DFT results

PBEsol+DMFT predicts that the CsCuF3(100) surface (P4/mbm, No. 127) (12.9 Å film) has a largest persistent d-electron local moment in the paramagnet of 0.965 μB and a maximum short-time (τ = 0) d-shell moment of 0.986 μB.